Q: What does HSEsol give for Mo2 Nb3 W1(100) (space group #65) (slab thickness = 6.8 Å) (remark: doubtful: it includes the strain energy of another functional's geometry)?
A: The surface energy per unit area is 3.3 J/m2.

Task: estimate the r2SCAN+SOC result for the (100) surface of Zr3Ta2C5 (space group C2/m) (18.7 Å film) (remark: doubtful: it includes the strain energy of another functional's geometry).
Answer: surface energy per unit area 4.2 J/m2

Q: What does HSE give for Bi1 Pd8 Pt2(100) (space group #12) (slab thickness = 6.9 Å) (remark: doubtful: it includes the strain energy of another functional's geometry)?
A: The surface energy per unit area is 1.9 J/m2.

Q: What does DFT-LDA give for the (100) surface of InAl2As3 (space group Pmn21) (12.3 Å film) (remark: doubtful: it includes the strain energy of another functional's geometry)?
A: The surface energy per unit area is 0.8 J/m2.

Task: estimate the r2SCAN+SOC result for La2 Mg1 P2(101) (space group #127) (slab thickness = 10.6 Å) (remark: doubtful: it includes the strain energy of another functional's geometry).
Answer: surface energy per unit area 1.4 J/m2

Task: estimate the HSE result for C2 Ta2 V1(11-20) (space group #166) (slab thickness = 4.6 Å) (remark: doubtful: it includes the strain energy of another functional's geometry).
Answer: surface energy per unit area 3.6 J/m2

Q: What does r²SCAN give for Ir2 Rh1(001) (space group #141) (slab thickness = 11.4 Å)?
A: The surface energy per unit area is 2.9 J/m2.

Q: What does GGA-PBEsol give for Pt1 Ti2(100) (space group #139) (slab thickness = 7.8 Å)?
A: The surface energy per unit area is 2.5 J/m2.

Q: What does vdW-DF2 give for Mo3 Nb1 W1(100) (space group #107) (slab thickness = 11.1 Å) (remark: doubtful: it includes the strain energy of another functional's geometry)?
A: The surface energy per unit area is 2.9 J/m2.

Q: What does r²SCAN give for cadmium oxide(10-11) (space group #194) (slab thickness = 8.2 Å)?
A: The surface energy per unit area is 1.0 J/m2.
Measurements on CdO (Fm-3m) find a mean surface energy of 0.5 J/m² (rough surface enthalpy from heat of dissolution of powder, heat of solution calorimetry).

Task: estimate the HISS result for Br4 Co1 Cu2(101) (space group #121) (slab thickness = 14.8 Å) (remark: doubtful: it includes the strain energy of another functional's geometry).
Answer: surface energy per unit area 0.1 J/m2

Task: estimate the HISS result for K1 Na1 O2 Tl2(010) (space group #8) (slab thickness = 5.3 Å) (remark: doubtful: it includes the strain energy of another functional's geometry).
Answer: surface energy per unit area 0.4 J/m2

Task: estimate the SevenNet-l3i5 (machine-learned potential) result for Cl6 Mn1 Rb1 V1(11-20) (space group #149) (slab thickness = 12.6 Å).
Answer: surface energy per unit area 0.1 J/m2

Q: What does r2SCAN+D3(BJ) give for C1 Hf1 N2 Zr2(110) (space group #139) (slab thickness = 6.9 Å)?
A: The surface energy per unit area is 2.0 J/m2.

Q: What does MEAM (force field) give for Al3 Pt2(11-20) (space group #164) (slab thickness = 6.3 Å)?
A: The surface energy per unit area is 1.2 J/m2.

Q: What does PET-OMAD-S (machine-learned potential) give for the (101) surface of YPdBi2 (space group P4/nmm) (8.2 Å film)?
A: The surface energy per unit area is 0.7 J/m2.

Q: What does r2SCAN+rVV10 give for Al1 Mg2 Na1 S4(100) (space group #121) (slab thickness = 6.0 Å)?
A: The surface energy per unit area is 0.8 J/m2.

Task: estimate the HSE result for K1 Li1 O1(001) (space group #64) (slab thickness = 9.6 Å).
Answer: surface energy per unit area 0.8 J/m2

Q: What does vdW-DF2 give for Br4 F2 Rb2 Ta1(110) (space group #12) (slab thickness = 5.9 Å) (remark: doubtful: it includes the strain energy of another functional's geometry)?
A: The surface energy per unit area is 0.2 J/m2.

Task: estimate the HSE result for Ag1 In1(100) (space group #11) (slab thickness = 9.7 Å) (remark: doubtful: it includes the strain energy of another functional's geometry).
Answer: surface energy per unit area 0.5 J/m2

Task: estimate the r²SCAN result for the (001) surface of MgZn2 (space group C2/c) (9.6 Å film).
Answer: surface energy per unit area 0.5 J/m2

Task: estimate the r²SCAN result for Cd1 Hg1 S2(010) (space group #26) (slab thickness = 7.2 Å).
Answer: surface energy per unit area 0.2 J/m2

Task: estimate the GGA-PBEsol result for the (111) surface of IrRh3 (space group Pm-3m) (6.6 Å film).
Answer: surface energy per unit area 2.5 J/m2

Task: estimate the HSE result for the (010) surface of MgCd4Se2Te3 (space group Cm) (6.7 Å film).
Answer: surface energy per unit area 0.3 J/m2